Crystal & Space group & Functional & Result \\
\hline
LaNiSb & P-6m2, hexagonal & r²SCAN & mean Bader basin volume (La) 22.9 Å³; mean Bader basin volume (Ni) 19.1 Å³; mean Bader basin volume (Sb) 29.7 Å³ \\
RhHfTe$_{4}$ & P2/m, monoclinic & r²SCAN+rVV10 & unscreened plasma energy of free electrons 2.72 eV; least unscreened plasma energy over polarisations 1.06 eV; lowest plasmon 18.00 eV; sunlight absorbed by an opaque piece 58 %; daylight through a 10 nm film 31 %; width of hyperbolic range 0.22 eV \\
ZrCu$_{3}$Zn & P2$_{1}$/m, monoclinic & r²SCAN & formation energy -0.16 eV/atom \\
Zr$_{4}$MnNiAs$_{2}$ & Pm, monoclinic & r²SCAN & states at the Fermi level per eV per atom of its element (Zr 4d) 0.65; states at the Fermi level per eV per atom of its element (Mn 3d) 0.51; states at the Fermi level per eV per atom of its element (Ni 3d) 0.31; states at the Fermi level per eV per atom of its element (As 4s) 0.010; states at the Fermi level per eV per atom of its element (As 4p) 0.084 \\